Computed values

At the HSE03+SOC level, Hf2ZrZn3Al6 (space group C2/m) shows a calculated band gap of 0.00 eV.